First-principles data

F-site O (O_F) (next to 1 Zn) in Fr2ZnF4 in I4/mmm (1/20 substitution) was studied in r2SCAN, where its energy of substitution equals 4.27 eV.